At the LAK on r²SCAN geometries level, an O atom (bonded to 1 In, 1 Ga and 1 Zn; to 1 In, 1 Ga and 2 Zn without the defect; 2.52 Å from the defect) at interstitial H (charge -1; as H on metal; nearest metals Zn at 1.7 Å, In at 1.9 Å, Zn at 3.0 Å, Ga at 3.3 Å and Ga at 3.5 Å) in amorphous InGaZnO4 with a low mass density of 5.53 g cm⁻³ (remark: such values missed their lab check; a learned potential made the glass; usually not the lowest form at this charge; the sign means little, as η is near 1) shows a quadrupole coupling C_Q of ¹⁷O of -3.97 MHz.